[DFT (PBEsol)] TaPtS4, sheet (remark: doubtful: it includes the strain energy of another functional's geometry): mixing enthalpy ΔH_mix with respect to TaS2 and PtS2 in the same 2D structure = 141.2 meV per atom